{"compound": "Li2ZnGeO4 (lithium zinc germanate)", "space_group": "I-4, no. 82", "method": "r2SCAN+rVV10", "magnetic moment [μB/atom]": 0.00}
{"compound": "TbTh2Al6", "space_group": "P6/mmm", "method": "DFT (r2SCAN)", "remark": "4f moments left out", "magnetic moment [μB/atom]": 0.00}
{"compound": "Ga3 Ge4 Rh3", "space_group": "I-42m, no. 121", "method": "DFT (r2SCAN)", "magnetic moment [μB/atom]": 0.00}
{"compound": "alpha-tantalum", "method": "DFT (r2SCAN)", "magnetic moment [μB/atom]": 0.00}
{"compound": "As1 Ce1 Te2 Th1", "space_group": "Cmcm, no. 63", "method": "DFT (r2SCAN)", "remark": "the magnetic order is undecided", "magnetic moment [μB/atom]": 0.00}
{"compound": "S2 Sr1 Tl2 Xe1", "space_group": "P3m1, no. 156", "method": "rev-vdW-DF2", "magnetic moment [μB/atom]": 0.00}
{"compound": "PtTe4", "space_group": "C2/m", "method": "r2SCAN+D4", "magnetic moment [μB/atom]": 0.00}
{"compound": "K1 Se2 Sm1", "space_group": "R-3m, no. 166", "method": "r2SCAN+rVV10", "remark": "4f moments left out", "magnetic moment [μB/atom]": 0.00}
{"compound": "inverse perovskite LiSrF3", "method": "DFT (r2SCAN)", "magnetic moment [μB/atom]": 0.00}
{"compound": "Cs1 P2 Re1 Ru1", "space_group": "I-4m2, no. 119", "method": "DFT (PBE)", "magnetic moment [μB/atom]": 0.00}
{"compound": "Cs5 Gd1 O4", "space_group": "P2_1/m, no. 11", "method": "DFT (r2SCAN)", "remark": "the magnetic order is undecided", "magnetic moment [μB/atom]": 0.70}
{"compound": "vacancy-ordered double perovskite cesium hexabromoplatinate", "space_group": "Fm-3m, no. 225", "method": "r2SCAN+rVV10", "magnetic moment [μB/atom]": 0.00}
{"compound": "Co2 In1 Pr1", "space_group": "Pmma, no. 51", "method": "DFT (r2SCAN)", "remark": "4f moments left out; the magnetic order is undecided", "magnetic moment [μB/atom]": 0.93}
{"compound": "Cd2 H16 Li10 Mg1", "space_group": "R-3m, no. 166", "method": "DFT (r2SCAN)", "magnetic moment [μB/atom]": 0.00}
{"compound": "low-temperature monoclinic bismuth phosphate", "method": "DFT (r2SCAN)", "magnetic moment [μB/atom]": 0.00}
{"compound": "C1 La1 O1", "space_group": "C2/m, no. 12", "method": "r2SCAN+rVV10", "magnetic moment [μB/atom]": 0.00}